Calculated properties

When AlInCu (space group Ima2) is calculated with MS1, the reflectance at 589 nm is 79.66 %, the refractive index at 589 nm is 2.683, the extinction coefficient at 589 nm is 6.261, the refractive index at 193 nm is 0.466 and the extinction coefficient at 193 nm is 2.066. We ran MS-PBEl on the neutral point defect In_{Sn} in SnIn₃Cu₄ (space group #25) (32-atom cell, from the pure elements) (remark: doubtful: it includes the strain energy of another functional's geometry) and found that its formation energy is 0.07 eV.